Calculated properties

Compound	Space group	Case	Functional	Remark	⁷³Ge Fermi contact hyperfine interaction [MHz]	⁷³Ge dipolar hyperfine constant T (A∥ = a_iso + 2T) [MHz]
diamond-cubic Ge	Fd-3m	Mn on Ge's site, at the measured lattice, charge -2, spin 5/2, about Td symmetry, nucleus: Ge with 4 Ge at 2.43 to 2.46 Å, 3.99 Å from the atom with the most spin, mean of 12 alike	r²SCAN on HSE06 geometries	the isotropic part lacks core polarization	-3.56	-0.14